Calculated properties

Calculations on CuTiZr (I4mm) with r2SCAN-L yield a density of states within about 0.2 eV of the Fermi level of 0.637 states/eV per atom and a mean Fermi velocity of 3.222 10⁵ m/s.